{"formula": "the reaction CH2C(CH)CH2* → CH2C(C)CH2* + H* on Al-terminated θ-CuAl2(001)", "xc": "rev-vdW-DF2", "C-H distance in the transition state (breaking bond) [Å]": 1.86, "magnitude of the transition state's imaginary frequency (rigid slab) [cm-1]": 953, "net Bader charge on the adsorbate in the transition state [e]": -2.90, "zero-point correction to the forward barrier [eV]": -0.17}
{"formula": "clean (110) surface of molybdenum", "case": "O atom (bonded to C, and to 2 Mo of the surface) of intact adsorbed HCOOH, adsorption density 0.89 nm⁻²", "xc": "PBEsol ΔSCF on r2SCAN+rVV10 geometries", "remark": "not checked against measurements", "core-level O 1s binding-energy shift (relative to O bonded to C in gaseous HCOOH, after adding the adsorbate-free surface's work function) [eV]": -2.68}
{"formula": "bare tungsten(110)", "case": "reaction HfCpCl3 → C5H4Cl3Hf* + H* (by C-H scission; HfCpCl3 = trichloro(cyclopentadienyl)hafnium), surface cell area 1.13 nm²", "xc": "r2SCAN+rVV10", "remark": "not checked against measurements", "reaction energy (from the separated reactants to the adsorbed products) [eV]": -4.07}
{"formula": "a-In-Zn-O (cation ratio In:Zn = 1:5)", "case": "H atom (of a hydroxyl; nearest O at 0.972 and 2.23 Å; its O has Zn at 1.98 Å (which has 3 O), Zn at 2.06 Å (5 O), In at 2.27 Å (7 O)) at interstitial H (charge -1; as a hydroxyl; nearest metals Zn at 2.4 Å, Zn at 2.5 Å, Zn at 2.5 Å, Zn at 2.5 Å and Zn at 2.6 Å)", "xc": "r²SCAN", "remark": "such values missed their lab check, which had only other elements; a learned potential made the glass; it may ionize in a larger cell; metals trap two of the electrons, and in HSE06 such forms are almost never as stable as charge +1", "quadrupole coupling C_Q of ²H [MHz]": 0.279, "field-gradient asymmetry η": 0.02}
{"formula": "Ru(0001)-(2×2) with 0.25 ML of O in hcp sites", "case": "C atom (bonded to 3 H and N; C-N 1.46 Å; one of 4 alike) of intact adsorbed ZrCp(NMe2)3, adsorption density 0.99 nm⁻²", "xc": "PBEsol ΔSCF on r2SCAN+rVV10 geometries", "remark": "not checked against measurements", "core-level C 1s binding-energy shift (relative to C bonded to 3 H and N in gaseous ZrCp(NMe2)3, after adding the adsorbate-free surface's work function) [eV]": -0.27}
{"formula": "gas-phase dissociation Ru(dmpd) → Ru + dmpd", "case": "dmpd: 2,4-dimethylpentadienyl", "xc": "B2GP-PLYP-D3(BJ)//ωB97X-D3(BJ)", "remark": "not checked against measurements; an atom's spin-orbit lowering may be too small; spin-contaminated", "bond dissociation energy at 0 K [eV]": 3.36}
{"formula": "gaseous TiCpMe", "case": "name: (cyclopentadienyl)(methyl)titanium", "xc": "r2SCAN-D4//ωB97X-D3(BJ)", "remark": "the singlet is spin-contaminated, so the true gap is probably about twice this", "electronic energy of the singlet relative to the triplet [eV]": 0.33}
{"formula": "C", "sg": "Fd-3m", "case": "Ru on C's site, in its lowest form at each charge", "xc": "HSE06", "change in formation energy at a hydrostatic volume change of -1.5% (charge -1, Fermi level at the valence band top) [meV]": 564, "change in formation energy at a hydrostatic volume change of +1.5% (charge -1, Fermi level at the valence band top) [meV]": -551, "change in formation energy at -2% biaxial strain in the (001) plane in the most favourable orientation (charge -1, Fermi level at the valence band top) [meV]": 1160, "change in formation energy at +2% biaxial strain in the (001) plane in the most favourable orientation (charge -1, Fermi level at the valence band top) [meV]": -1584, "change in formation energy at -1% strain under uniaxial stress along [110] in the most favourable orientation (charge -1, Fermi level at the valence band top) [meV]": 243, "change in formation energy at +1% strain under uniaxial stress along [110] in the most favourable orientation (charge -1, Fermi level at the valence band top) [meV]": -424}